Within scalar-relativistic PBE0, the isolated neutral B–Al diatomic system (zero of energy at infinitely separated atoms, lowest electronic state obtained) (remark: not checked against measurements) is found to have an E_int at R = 0.3 Å of 746.1 eV, an E_int at R = 0.35 Å of 531.9 eV, an E_int at R = 0.4 Å of 384.3 eV, an E_int at R = 0.45 Å of 281.5 eV, an E_int at R = 0.5 Å of 209.4 eV and an E_int at R = 0.6 Å of 121.7 eV.
the isolated neutral Cl–W diatomic system (zero of energy at infinitely separated atoms, lowest electronic state obtained) was studied in scalar-relativistic LDA (remark: not checked against measurements), where its E_int at R = 0.7 Å equals 549.4 eV, its E_int at R = 0.8 Å equals 333.8 eV and its E_int at R = 0.9 Å equals 204.5 eV.